Computed values

* (010) orthorhombic Cs2AgCuO4 surface in Amm2, no. 38, 13.0 Å film: DFT (r2SCAN) EA 2.88 eV
* monoclinic ordered Hf0.2Zr0.8Se2 in C2/m, no. 12, neutral Se self-interstitial, 30-atom cell, from the pure elements: PET-OMat-S (machine-learned potential) (remark: doubtful: it includes the strain energy of another functional's geometry) formation enthalpy 1.61 eV
* trigonal NbSn2S6 in P-31m, no. 162, atomically thin sheet, 2 layers: HSE06+D3(BJ) (remark: doubtful: the cells may differ in a second way, such as a distortion that only some of them made, so their differences needn't come from the stated change) work function φ 5.98 eV
* tetragonal LaScZn2 in P4/mmm, no. 123: DFT (r2SCAN) cell volume per atom 22.1 Å^3/atom
* monoclinic Mg8O2AsS5 in Cm, no. 8, far pair: hybrid DFT (HSE06) cell parameter a 12.36 Å, b lattice parameter 15.54 Å, c-axis lattice parameter 8.979 Å, d_min(As–As) 5.894 Å
* rhombohedral ZnAlAsSe in R3m, no. 160, Br substituting for Se, 1 in 7: WC calculated largest Eg near the Fermi energy 1.272 eV, calculated occupied-unoccupied gap 0.000 eV
* TaV5C4, film, in (100) orientation,, about 12 Å thick (on the ordered crystal's own axes): MS0 calculated bandgap energy 0.00 eV
* V2W6CN7 in P3m1, S substituting for N (site 3 of 7), 4.76% S: DFT (r2SCAN) cell parameter a 2.859 Å, c-axis lattice parameter 22.66 Å, avg. dopant–NN distance (6 neighbors) 2.392 Å, ΔV/V (per-atom volumes) 2.027 %
* PbZrF6 (lead hexafluorozirconate), film, in (110) orientation,, about 9 Å thick, with Cl for the outermost F: hybrid DFT (HSE06) EA 3.15 eV
* (010) monoclinic RuPtO4 surface in P21/c, no. 14, 6.7 Å film: r2SCAN+SOC work function φ 6.25 eV
* TiMn2S6, neutral vacant S site (next to 2 Mn and 1 Ti) in a sheet, 27-atom cell, from the pure elements: DFT-PBEsol formation enthalpy 1.60 eV
* Ge3SSeTe in Cm: DFT-PBEsol formation enthalpy -0.20 eV atom⁻¹
* Heusler TaCo2Al, Sn substituting for Ta, 1 in 8: PET-OMat-S (machine-learned potential) ΔE_sub 1.03 eV
* Ba8SrCa3N4Bi4 in I4/mmm: DFT (r2SCAN) energy relative to the composition-weighted average of Ba2SrNBi and Ba2CaNBi in their P4/mmm forms 0.415 meV per atom
* In3AlGaPAs4 in C2: hybrid DFT (HSE06) calculated bandgap energy 1.12 eV
* (001) tetragonal SnTe3 surface in P4/nmm, no. 129, 12.9 Å film: MS-PBEl (remark: doubtful) electronic density of states near the Fermi level (within about 0.2 eV) 0.521 states/eV per atom